First-principles data

Compound & Space group & Case & Functional & Result \\
\hline
Ba₃O₈V₂ & R-3m & uniaxial strain ∥ [1-100]: +1.5%, transverse dimensions constant & r2SCAN+D3(BJ)-ATM+SOC & energy relative to the unstrained structure 1.241 meV atom⁻¹; uniaxial stress (+ tensile, − compressive) 1.654 GPa \\
ordered ZnS₀.₂₅Se₀.₇₅ & P3m1 & biaxially strained by -1.5% in the (0001) plane, cell otherwise fixed & Stillinger-Weber (force field) & energy relative to the unstrained structure 5.387 meV atom⁻¹; average of the two in-plane principal stresses (tension taken as positive) -2.768 GPa \\